Computed values

Hf2Zr2MnFe3 (space group P4/mmm), 4 + 4 superlattice
functional: PBEsol+DMFT
largest paramagnetic-state d-shell local moment at long times: 0.497 μ_B
largest equal-time local magnetic moment of any d shell: 1.904 μ_B
quasiparticle mass renormalization: 1.455

Cr2Fe2GaInRu2 (space group P-4m2, tetragonal), 1:1 superlattice
functional: PBEsol+DMFT
largest paramagnetic-state d-shell local moment at long times: 2.112 μ_B
largest equal-time local magnetic moment of any d shell: 2.778 μ_B

NbO4Ru (space group Pmn2_1, orthorhombic), 2:2 superlattice
functional: PBEsol+DMFT
largest paramagnetic-state d-shell local moment at long times: 0.347 μ_B
largest equal-time local magnetic moment of any d shell: 1.384 μ_B
quasiparticle mass renormalization: 1.521

TaVMo2Mn2Ge2 (space group P-4m2), 1 + 1 superlattice
functional: PBEsol+DMFT
largest paramagnetic-state d-shell local moment at long times: 1.267 μ_B
largest equal-time local magnetic moment of any d shell: 2.321 μ_B
quasiparticle mass renormalization: 2.019

BiNiSbSn (space group Pm, monoclinic), 1:1 superlattice
functional: PBEsol+DMFT
largest paramagnetic-state d-shell local moment at long times: 0.130 μ_B
largest equal-time local magnetic moment of any d shell: 0.986 μ_B
quasiparticle mass renormalization: 1.284

Al3Ni2 (space group I4/mmm, tetragonal)
functional: PBEsol+DMFT
largest paramagnetic-state d-shell local moment at long times: 0.024 μ_B
largest equal-time local magnetic moment of any d shell: 0.927 μ_B
quasiparticle mass renormalization: 1.101

V4Pt (space group R-3m)
functional: PBEsol+DMFT
largest paramagnetic-state d-shell local moment at long times: 0.286 μ_B
largest equal-time local magnetic moment of any d shell: 1.915 μ_B
quasiparticle mass renormalization: 1.309